First-principles data

TASK run on Mg2Pb2SnS5 (R-3m), (11-20) surface, 5.9 Å film finished: calculated direct gap E_g,dir = 0.765 eV
HSE06 run on LuWO4 (P2/c), (010) surface, 11.0 Å film (remark: doubtful) finished: calculated direct gap E_g,dir = 0.596 eV
rev-vdW-DF2 run on YHBrI (R3m), sheet, 1 layer finished: calculated direct gap E_g,dir = 3.449 eV
PBEsol run on SnGeSeTe (R3m) finished: calculated direct gap E_g,dir = 0.240 eV
r²SCAN run on In4PAs3 (Pmn21), (010) slab, 17.1 Å thick layer finished: calculated direct gap E_g,dir = 0.868 eV
HISS+SOC run on Pb2PdCl6 (P21/c), (001) slab, 4.0 Å thick layer finished: calculated direct gap E_g,dir = 3.806 eV
HSE06 run on BaIrP (Cmce), (001) slab, 3.8 Å thick layer finished: calculated direct gap E_g,dir = 1.145 eV
HSE06 run on AlB5N6 (C2), (100) slab, 4.0 Å thick layer finished: calculated direct gap E_g,dir = 1.721 eV
HSE12s run on At (Cmce) finished: calculated direct gap E_g,dir = 1.631 eV
HISS run on Sr2SiO4 (Fddd), (010) slab, 12.7 Å thick layer finished: calculated direct gap E_g,dir = 4.576 eV
HISS run on Sr4SbBr5 (C2/m), (010) slab, 9.2 Å thick layer finished: calculated direct gap E_g,dir = 1.785 eV
HISS+SOC run on RbK2Bi (P-6m2), (11-20) slab, 15.4 Å thick layer (remark: doubtful: the gap is so narrow that the bands may be crossed or inverted) finished: calculated direct gap E_g,dir = 0.090 eV
HSE12s run on RbLiCl2 (P4/nmm) finished: calculated direct gap E_g,dir = 6.569 eV
HISS+SOC run on InAl3P2Sb2 (P3m1), (11-20) slab, 8.3 Å thick layer finished: calculated direct gap E_g,dir = 2.042 eV
PBEsol run on CsH (P63/mmc) finished: calculated direct gap E_g,dir = 1.882 eV [experiment: CsH (Fm-3m): band gap = 4.4 eV (at zero pressure)]
HSE06 run on Ga2AlNP2 (I-4m2), (100) slab, 7.3 Å thick layer finished: calculated direct gap E_g,dir = 1.483 eV
HSE06+D3 run on Pt2S3Se (P2/m), atomically thin sheet, 1-layer finished: calculated direct gap E_g,dir = 2.483 eV
HISS+SOC run on AgAuCl4 (C2/c), atomically thin sheet, N = 2 layers finished: calculated direct gap E_g,dir = 2.976 eV
HSEsol+SOC run on LaZnPO (P4/nmm), (101) slab, 3.6 Å thick layer finished: calculated direct gap E_g,dir = 2.596 eV [experiment: bulk LaZnPO (P4/nmm): band gap = 1.5 eV (approximate)]
TASK run on YScN2 (I41/amd), (001) slab, 13.9 Å thick layer finished: calculated direct gap E_g,dir = 0.920 eV
rVV10 run on MgSn2As2 (R-3m), (11-20) surface, 4.0 Å film (remark: doubtful: the gap is so narrow that the bands may be crossed or inverted) finished: calculated direct gap E_g,dir = 0.111 eV
HISS run on MgCoAs (Pnma), (010) slab, 7.9 Å thick layer (remark: doubtful) finished: calculated direct gap E_g,dir = 0.403 eV
HSE06 run on K2CdSnS4 (I-4), (100) surface, 7.2 Å film finished: calculated direct gap E_g,dir = 2.962 eV
HSE06 run on Cs3H2F (I4/mmm), (100) slab, 4.3 Å thick layer finished: calculated direct gap E_g,dir = 3.278 eV
r²SCAN run on Ba2MgF6 (P-3m1), (10-10) slab, 14.9 Å thick layer (remark: doubtful) finished: calculated direct gap E_g,dir = 5.915 eV
HISS run on Ta2W2O11 (R-3m), atomically thin sheet, N = 2 layers finished: calculated direct gap E_g,dir = 5.156 eV
HSE06+D3 run on NbS2H (R3m), atomically thin sheet, 1-layer finished: calculated direct gap E_g,dir = 3.652 eV
HISS run on InGa2AlO6 (C2/c), (001) surface, 5.2 Å film finished: calculated direct gap E_g,dir = 4.359 eV
HSE06 run on BaCaGe (Pnma), (100) surface, 4.2 Å film finished: calculated direct gap E_g,dir = 0.599 eV
GW (G0W0@r2SCAN) run on PtS2 (R-3m), atomically thin sheet, 1-layer finished: calculated direct gap E_g,dir = 3.415 eV
HSEsol run on CsTiSeS2 (P-1), (110) slab, 13.7 Å thick layer finished: calculated direct gap E_g,dir = 1.117 eV
HISS run on CdHg3Te4 (R3m), (11-20) slab, 9.2 Å thick layer (remark: doubtful: the cells may differ in a second way, such as a distortion that only some of them made, so their differences needn't come from the stated change) finished: calculated direct gap E_g,dir = 1.718 eV